Simulation summary

According to MACE-MPA-0 (machine-learned potential), rhombohedral Al3NiTi2 (space group R-3m, #166) has a lowest zone-center optical phonon frequency (negative if imaginary) of 80.92 cm-1. According to PBEsol+SOC, trigonal Cr2FeO8Sr (space group P-3m1, #164) has a total magnetic moment per atom of 0.33 μB/atom.